First-principles data

compound & symmetry & system & method & remark & result \\
\hline
wurtzite GaN & P63mc & Ag on Ga's site, charge 0, spin 1, about Cs symmetry, nucleus: Ga with 4 N at 1.94 to 1.95 Å, 1.94 Å from the atom with the most spin, mean of 2 alike, the higher in axial coupling's size of 2 such & DD-PBE0 on HSE06 geometries & - & quadrupole coupling eQVzz/h of ⁶⁹Ga 7.62 MHz; net spin on the atom (in its Voronoi cell) 0.000 electrons \\
β-Ga$_2$O$_3$ & - & $\mathrm{Se_{O}}$, charge +1, spin 1/2, on the O site with 3 Ga at a mean 1.91 Å, about C1 symmetry, nucleus: Ga with 5 O at 1.91 to 2.07 Å and 1 Se at 2.51 Å, 2.51 Å from the atom with the most spin & HSE06 hybrid DFT & this charge is never the stable one & quadrupole coupling eQVzz/h of ⁶⁹Ga -6.81 MHz; field-gradient asymmetry η 0.81; net spin on the atom (in its Voronoi cell) 0.041 electrons; net s spin on the atom (in its PAW sphere) 0.002 electrons; net p spin on the atom (in its PAW sphere) 0.010 electrons; net d spin on the atom (in its PAW sphere) 0.011 electrons \\